Simulation summary

A surface Ti atom (bonded to 5 O, and to N of the adsorbate; 1.6 Å below the adsorbate-free surface's top heavy atom) beside intact adsorbed 1,2,4-triazole on hydroxylated anatase TiO2(001), with 4.7 terminal OH per nm² (coverage 0.78 per nm²) was studied in r2SCAN ΔSCF on r2SCAN+rVV10 geometries (remark: the real surface's full reconstruction is left out; its calibration, in a metal, may not carry over; less sure for a transition metal in a compound), where its Ti 2p3/2 binding energy (referenced to the vacuum level of the adsorbate-free surface, calibrated to one measured line) equals 463.53 eV.
Within RPBE ΔSCF on r2SCAN+rVV10 geometries, a surface Ti atom (bonded to 8 Si, and to Cl of the adsorbate; 0.1 Å above the adsorbate-free surface's top heavy atom; one of 2 alike) beside reacted SnCl4 (split into Cl2Sn (on Si and Ti) and 2 × Cl (on Ti)) on bare C54-phase TiSi₂(001) (coverage 0.64 per nm²) (remark: its lab check passed, but had no case like this; the thin slab distorts; the surface is metastable, as it has a lower form; its calibration, in a metal, may not carry over; other products may be lower) is found to have a Ti 2p3/2 BE (vs. EF, one-point calibration to experiment) of 454.23 eV.
A Ti atom (bonded to 4 O, and to 2 Mo of the surface) of intact adsorbed Ti(OMe)4 on bare Mo(110) (coverage 0.89 per nm²) was studied in PBEsol ΔSCF on r2SCAN+rVV10 geometries (remark: its lab check passed, but had no case like this; its calibration, in a metal, may not carry over; less sure for a transition metal in a compound), where its Ti 2p3/2 BE (vs. EF, one-point calibration to experiment) equals 454.56 eV.
A Ti atom (bonded to 5 N at 1.96 to 2.16 Å and 1 O at 2.16 Å; bonded to the added O; 2.2 Å into the electrode from the electrode's other outer plane) at O on N's site (4.3 Å into the electrode from the electrode's outer plane) in a stack of TiN(001)/m-ZrO₂(010)/TiN(001) (+5.5 O/nm²) was studied in r2SCAN ΔSCF (remark: atoms' shifts narrowly missed their lab check; one small model of the interface), where its Ti 2p3/2 core-electron binding energy (CEBE) from the Fermi level, with one-line calibration to experiment equals 455.34 eV and its shift in the titanium 2p binding energy from its average in the interior of the electrode in the structure without the defect equals 0.30 eV.